r²SCAN+U predicts that Cu2NbO11Ta3 (P2_1) has a volumetric mass density of 7.44 g/cm^3 and a ΔE vs. competing phases of 28 meV atom⁻¹.
DFT (r2SCAN) predicts that Bi2KTi6 (P4/mmm) has a volumetric mass density of 5.78 g/cm^3, a ΔE vs. competing phases of 115 meV atom⁻¹, a cohesive energy (E_coh) of 3.82 eV atom⁻¹ and a Fermi-level density of states of 0.80 per eV per atom.
DFT (r2SCAN) predicts that AlGeO6RbSi (I4_1/a) has a volumetric mass density of 3.22 g/cm^3 and a cohesive energy (E_coh) of 5.64 eV atom⁻¹.
DFT (r2SCAN) predicts that O13Pb4Sb2Sn2 (C222_1) has a volumetric mass density of 8.45 g/cm^3, a ΔE vs. competing phases of -41 meV atom⁻¹ and a cohesive energy (E_coh) of 4.46 eV atom⁻¹.
r²SCAN+rVV10 predicts that LiPo4Te3 (Pbam) (no spin) has a volumetric mass density of 7.62 g/cm^3, a cohesive energy (E_coh) of 2.55 eV atom⁻¹ and a Fermi-level density of states of 0.311 per eV per atom.
DFT (r2SCAN) predicts that C4ScTi3 (Pm-3m) has a volumetric mass density of 4.60 g/cm^3, a ΔE vs. competing phases of 116 meV atom⁻¹, a cohesive energy (E_coh) of 6.83 eV atom⁻¹ and a Fermi-level density of states of 0.26 per eV per atom.
r²SCAN+rVV10 predicts that Ba2O6W (P2_1/c) has a volumetric mass density of 6.44 g/cm^3 and a cohesive energy (E_coh) of 5.87 eV atom⁻¹.
r²SCAN+rVV10 predicts that B5GeSi (C2) has a volumetric mass density of 3.43 g/cm^3, a ΔE vs. competing phases of 38 meV atom⁻¹ and a cohesive energy (E_coh) of 5.76 eV atom⁻¹.
DFT (r2SCAN) gives Hf3ReRh2 (P4/mmm) a volumetric mass density of 14.92 g/cm^3, a ΔE vs. competing phases of 15 meV atom⁻¹, a cohesive energy (E_coh) of 7.07 eV atom⁻¹ and a Fermi-level density of states of 0.45 per eV per atom.
DFT (r2SCAN) predicts that MgN3Nb2 (P-31m) has a volumetric mass density of 6.71 g/cm^3, a ΔE vs. competing phases of 66 meV atom⁻¹, a cohesive energy (E_coh) of 6.14 eV atom⁻¹ and a Fermi-level density of states of 0.17 per eV per atom.
DFT (r2SCAN) gives MoNb2Se (P4/nmm) a volumetric mass density of 8.09 g/cm^3, a ΔE vs. competing phases of 93 meV atom⁻¹, a cohesive energy (E_coh) of 5.68 eV atom⁻¹ and a Fermi-level density of states of 0.83 per eV per atom.
DFT (r2SCAN) predicts that Ni2SnTi2 (P4/mbm) has a volumetric mass density of 7.48 g/cm^3, a cohesive energy (E_coh) of 4.85 eV atom⁻¹ and a Fermi-level density of states of 0.539 per eV per atom.
r²SCAN+rVV10 gives YAuPb (F-43m) a volumetric mass density of 10.59 g/cm^3, a ΔE vs. competing phases of -87 meV atom⁻¹, a cohesive energy (E_coh) of 4.56 eV atom⁻¹ and a Fermi-level density of states of 0.04 per eV per atom.
DFT (r2SCAN) gives HfO6Sr4 (R-3c) a volumetric mass density of 6.02 g/cm^3, a ΔE vs. competing phases of 66 meV atom⁻¹ and a cohesive energy (E_coh) of 6.00 eV atom⁻¹.
DFT (r2SCAN) gives H3Hf3N (R3m) a volumetric mass density of 12.49 g/cm^3, a ΔE vs. competing phases of 9 meV atom⁻¹, a cohesive energy (E_coh) of 5.35 eV atom⁻¹ and a Fermi-level density of states of 0.23 per eV per atom.
DFT (r2SCAN) predicts that GaNb2Ti (P4_2/mmc) has a volumetric mass density of 7.47 g/cm^3, a ΔE vs. competing phases of 86 meV atom⁻¹, a cohesive energy (E_coh) of 5.35 eV atom⁻¹ and a Fermi-level density of states of 1.14 per eV per atom.
DFT (r2SCAN) gives In2KNaO4 (R-3m) a volumetric mass density of 5.51 g/cm^3, a ΔE vs. competing phases of 2 meV atom⁻¹ and a cohesive energy (E_coh) of 4.11 eV atom⁻¹.
DFT (r2SCAN) predicts that Ca2PdH4 (Pnma) has a volumetric mass density of 3.67 g/cm^3, a ΔE vs. competing phases of 17 meV atom⁻¹ and a cohesive energy (E_coh) of 3.15 eV atom⁻¹.
DFT (r2SCAN) gives HfScTi (P-6m2) a volumetric mass density of 7.17 g/cm^3, a ΔE vs. competing phases of 115 meV atom⁻¹, a cohesive energy (E_coh) of 4.92 eV atom⁻¹ and a Fermi-level density of states of 0.96 per eV per atom.
DFT (r2SCAN) predicts that BTa2 (P4_2/mnm) has a volumetric mass density of 13.80 g/cm^3, a ΔE vs. competing phases of 260 meV atom⁻¹, a cohesive energy (E_coh) of 7.73 eV atom⁻¹ and a Fermi-level density of states of 0.36 per eV per atom. Experimentally, BTa2 (C16, tetragonal, I4/mcm) has a density of 15.18 g/cm³ (calculated from the unit cell).
DFT (r2SCAN) gives F6SrZn2 (P-31m) a volumetric mass density of 4.34 g/cm^3, a ΔE vs. competing phases of 13 meV atom⁻¹ and a cohesive energy (E_coh) of 4.24 eV atom⁻¹.
DFT (r2SCAN) gives β-BLuO3 a volumetric mass density of 6.84 g/cm^3, a ΔE vs. competing phases of 8 meV atom⁻¹ and a cohesive energy (E_coh) of 7.09 eV atom⁻¹. Experimentally, BLuO3 (phase not stated) has a density of 6.9 g/cm³.
DFT (r2SCAN) gives B2LuMn3 (P6/mmm) a volumetric mass density of 8.42 g/cm^3, a ΔE vs. competing phases of 48 meV atom⁻¹, a cohesive energy (E_coh) of 4.75 eV atom⁻¹ and a Fermi-level density of states of 0.49 per eV per atom.
DFT (r2SCAN) predicts that HfNb (Pm-3m) has a volumetric mass density of 11.08 g/cm^3, a ΔE vs. competing phases of 148 meV atom⁻¹, a cohesive energy (E_coh) of 6.25 eV atom⁻¹ and a Fermi-level density of states of 1.36 per eV per atom.